DFT-HSE06 run on Cu2YO4 in #15 finished: MFP below which phonons contribute 50% of κ_lat at 300 K (HSE06, BTE) = 72.0 nm, HSE06-BTE ratio of four-phonon to total scattering for heat-conducting modes at T = 300 K = 2.6 %